RPBE on rescaled PBEsol geometries predicts that the Mo solute atom at the (111) surface of cubic Ir [Fm-3m] (unreconstructed vicinal (332), close-packed B-type steps (triangular microfacet), terrace width 12.5 Å, one Mo per 8.1 Å of step length, Mo adatom at an hcp terrace site) has a Mo magnetic moment of 0.0 Bohr magnetons.